At the PBEsol on r2SCAN+rVV10 geometries level, a free-standing ZrO<sub>2</sub> slab (parent phase: polar orthorhombic Pca21, orientation: (001), cation layers: 6) (polar axis [001], positive face: F⁻ added, negative face: O → F, 1 each per 27 Å²) (remark: not checked against measurements; rough, as the bare film leaves this phase) shows an energy change from the bare film (per pair of charges put on the faces, taking up HF and giving off H2O, negative if favorable) of -1.361 eV.